| Formula | Space group | Method | Result |
|---|---|---|---|
| Ba2TaO3N | Immm | HSE06 hybrid DFT | calculated band-gap energy 1.87 eV |
| KSn2IrS6 | #162 | HSE06 hybrid DFT | calculated band-gap energy 2.76 eV |
| LiH3CO4 | #1 | a learned potential, which relaxed it where DFT didn't | equilibrium volume predicted by a machine-learned interatomic potential 8.32 Å³ per atom; ML-potential formation energy at its own relaxed geometry -1.504 eV/atom; energy above the convex hull after relaxation with a machine-learned potential alone 13 meV per atom |
| Ti2CH | Fd-3m | r2SCAN meta-GGA | K_0 175 GPa |